Simulation summary

crystal & symmetry & case & method & E$_{vac}$ − E$_F$ [eV] \\
\hline
ZrTiAs & I4/mmm & (101) surface, ending in half a plane of Ti over Zr & r2SCAN & 3.26 \\
FePt$_5$(001) & #65 & terminated by 3 Pt, with FePt$_2$ beneath & r2SCAN & 5.47 \\
GdTe2 & P4/nmm & (001) surface, ending in Te over Gd & r²SCAN+rVV10 & 4.94 \\
Co₂ErSi₂ & I4/mmm & (001) surface, terminated by half a layer of Er over Si & r2SCAN & 2.86 \\
Sc$_3$O(11$\bar{2}$1) & #193 & terminated by a half-occupied layer of O, with Sc beneath & r2SCAN & 3.46 \\
half-Heusler TiIrSb(100) & #216 & TiSb-terminated, with Ir beneath & r2SCAN & 3.62 \\
YNiSn & P-62m & (10-10) surface, ending in half a plane of YNiSn over Sn & r2SCAN & 3.88 \\
Magnéli phase V5O9 & P-1 & (10-2) surface, ending in 2 O over O, 2 O and O & r2SCAN & 4.56 \\
LaAuSb$_2$(100) & #129 & LaAuSb$_2$-terminated, with LaAuSb$_2$ beneath & r²SCAN+rVV10 & 3.84 \\
CaPdIn(100) & #62 & Ca-terminated, with In beneath & r2SCAN & 2.70 \\
Ta$_2$CoAl$_3$(10$\bar{1}$1) & #166 & CoAl$_2$-terminated, with Ta beneath & r2SCAN & 4.55 \\
SrRhSb & P21/c & (10-1) surface, ending in Rh over SrSb & r²SCAN+rVV10 & 3.36 \\
C14 TaMn$_2$(10$\bar{1}$1) & - & Ta-terminated, with TaMn beneath & r2SCAN & 4.23 \\
VIrSi(001) & #62 & V-terminated, with Si beneath & r2SCAN & 4.03 \\
ErPtSn(0001) & #189 & Pt$_2$Sn$_3$-terminated, with Er$_3$Pt beneath & r2SCAN & 4.76 \\
Cu$_3$SnF$_8$(001) & #21 & terminated by a half-occupied layer of CuF$_2$, with Cu beneath & r2SCAN & 5.18 \\